Computed values

DFT (PBEsol) gives the (001) surface of La3Ag3In (P-1) (14.6 Å film) an average DOS within approximately ±0.2 eV of the Fermi level of 1.000 states/eV per atom.

WC predicts that the (110) surface of Ti-Ni-Sn compound TiNi2Sn (#225) (8.5 Å thick film) (remark: doubtful) has an average DOS within approximately ±0.2 eV of the Fermi level of 0.871 states/eV per atom.

vdW-DF3-opt2 predicts that the (11-20) surface of Ba2Pd6AlSb (barium palladium aluminum antimonide) (#166) (13.7 Å thick film) (remark: doubtful: the cells may differ in a second way, such as a distortion that only some of them made, so their differences needn't come from the stated change) has an average DOS within approximately ±0.2 eV of the Fermi level of 0.481 states/eV per atom.

DFT (PBEsol) predicts that the (001) surface of IrPtGe2 (iridium platinum germanide) (#11) (18.6 Å thick film) has an average DOS within approximately ±0.2 eV of the Fermi level of 0.306 states/eV per atom.

r2SCAN meta-GGA predicts that the Co-Cu compound Co4Cu3 (#166) has an average DOS within approximately ±0.2 eV of the Fermi level of 0.514 states/eV per atom, a spin polarisation in the vicinity of the Fermi level of -47.33 % and a maximum site-projected spin moment of 1.883 μB.

HSE06 hybrid DFT gives the (11-20) surface of Co-Cu-Sn compound CoCu5Sn6 (#148) (3.5 Å thick film) (remark: doubtful) an average DOS within approximately ±0.2 eV of the Fermi level of 0.373 states/eV per atom.

DFT (PBEsol) predicts that Y2GeAs(010) surface (#63) (11.1 Å thick film) has an average DOS within approximately ±0.2 eV of the Fermi level of 0.482 states/eV per atom.

r2SCAN meta-GGA predicts that the (11-20) surface of RuCo3 (P-6m2) (6.4 Å film) has an average DOS within approximately ±0.2 eV of the Fermi level of 0.891 states/eV per atom, a spin polarisation in the vicinity of the Fermi level of -26.48 % and a maximum site-projected spin moment of 2.033 μB.

r2SCAN+rVV10 predicts that the (110) surface of Ti2V2Mn (I4/mmm) (4.3 Å film) (remark: doubtful) has an average DOS within approximately ±0.2 eV of the Fermi level of 0.997 states/eV per atom, a spin polarisation in the vicinity of the Fermi level of -30.42 % and a maximum site-projected spin moment of 3.378 μB.

DFT-LDA predicts that the Hf-Mn-In compound Hf2MnIn (#123) has an average DOS within approximately ±0.2 eV of the Fermi level of 0.400 states/eV per atom and a Fermi velocity averaged over the Fermi surface of 2.773 10⁵ m/s.

SOGGA gives the (110) surface of Ti2TaSb (titanium tantalum antimonide) (#123) (9.7 Å thick film) an average DOS within approximately ±0.2 eV of the Fermi level of 0.933 states/eV per atom.

r2SCAN+SOC predicts that the (10-10) surface of Sc6ZnTe2 (scandium zinc telluride) (#189) (13.3 Å thick film) has an average DOS within approximately ±0.2 eV of the Fermi level of 1.109 states/eV per atom.

DFT (PBEsol) gives Ta2Ni2GeSi(010) surface (#26) (7.1 Å thick film) an average DOS within approximately ±0.2 eV of the Fermi level of 0.845 states/eV per atom.

r2SCAN meta-GGA gives Ba2TaS2Se2(100) surface (#139) (4.8 Å thick film) an average DOS within approximately ±0.2 eV of the Fermi level of 0.651 states/eV per atom.

HSE06 hybrid DFT gives a thin film exposing the (001) face of La-Au-Ag compound La2Au4Ag3 (≈7-Å-thick layer, indices in the ordered crystal's lattice basis) an average DOS within approximately ±0.2 eV of the Fermi level of 0.386 states/eV per atom.

r2SCAN+rVV10 predicts that the (10-10) surface of Ca3NiIn3Ge2 (calcium nickel indium germanide) (#189) (18.9 Å thick film) has an average DOS within approximately ±0.2 eV of the Fermi level of 0.438 states/eV per atom.